First-principles data

Nb2ZrHfN4 (#156), (11-20) facet, 7.6-Å-thick slab by r2SCAN+D3(BJ)-ATM → DOS within ~0.2 eV of EF 0.520 states/eV per atom
Gd2AgZn (P4/mmm), (110) surface, 7.6 Å film by DFT-r2SCAN → DOS within ~0.2 eV of EF 0.976 states/eV per atom, spin polarization near EF 19.46 %, largest single-site spin moment (m_max) 7.497 Bohr magnetons
Al2MnCr (#99), (110) facet, 4.1-Å-thick slab by HSEsol → DOS within ~0.2 eV of EF 0.387 states/eV per atom, spin polarization near EF -2.77 %, largest single-site spin moment (m_max) 3.954 Bohr magnetons
Al5GaMn4 (#12) by DFT-HSE06 → DOS within ~0.2 eV of EF 0.296 states/eV per atom, spin polarization near EF -18.15 %, largest single-site spin moment (m_max) 3.605 Bohr magnetons
TiSc4Sb5, (001)-oriented slab, roughly 14 Å in thickness, corresponding to a {100} face of the cubic parent by WC → DOS within ~0.2 eV of EF 0.361 states/eV per atom
Nb2S (#129), (100) facet, 8.3-Å-thick slab by DFT (LDA) → DOS within ~0.2 eV of EF 0.675 states/eV per atom
Pd3AsSe (C2/m), (001) surface, 6.4 Å film by HSE03 → DOS within ~0.2 eV of EF 0.542 states/eV per atom
RhV (#65) by BEEF-vdW → DOS within ~0.2 eV of EF 0.758 states/eV per atom, mean magnitude of the group velocity on the Fermi surface 2.769 10⁵ m/s
AlTa2Zr3C2 (#156) by HISS → DOS within ~0.2 eV of EF 0.503 states/eV per atom
Sn2La2Sr (#127), (100) facet, 13.5-Å-thick slab by AM05 → DOS within ~0.2 eV of EF 0.884 states/eV per atom
Au4TiMg (#123), (110) facet, 9.6-Å-thick slab by DFT-r2SCAN → DOS within ~0.2 eV of EF 0.751 states/eV per atom
HfRuSb (F-43m), (110) surface, 8.8 Å film by DFT-r2SCAN → DOS within ~0.2 eV of EF 0.953 states/eV per atom
Al4Cr2Zr (#139), (101) facet, 3.9-Å-thick slab by DFT (LDA) → DOS within ~0.2 eV of EF 0.633 states/eV per atom
Pd4RuSc5 (#123), (110) facet, 6.9-Å-thick slab by HSE03 (remark: doubtful) → DOS within ~0.2 eV of EF 0.606 states/eV per atom
TaZr2C2N (#156), (11-20) facet, 8.1-Å-thick slab by DFT-HSE06 → DOS within ~0.2 eV of EF 0.285 states/eV per atom
Sn2RuY, (001)-oriented slab, slab thickness of about 11 Å, surface indexed in the ordered cell by DFT-PBEsol → DOS within ~0.2 eV of EF 0.582 states/eV per atom